First-principles data

| formula | experiment | method | theoretical energy band gap [eV] |
|---|---|---|---|
| β-Si3N4 | Si3N4 (amorphous): band gap = 5.0 eV (298 K) | HSE06@PBE | 5.72 |